formula, case, method, remark, "vacancy binding energy, E_b, with a neighbouring Ti vacancy (positive if attractive) [eV]", activation barrier for a jump into an adjacent vacant Ti site [eV], "ΔE_a vs Ti self-diffusion, vacancy hop (barrier difference − binding) [eV]"
Ir-for-Ti substitution in amorphous Ti₄₇N₃₃O₂₀, avg. over sites, PBEsol on r2SCAN geometries, not checked against measurements; a learned potential made the glass; some hops don't start from their lowest state; sites were chosen for an easy hop of the host's atom, -0.27, 1.24, 0.42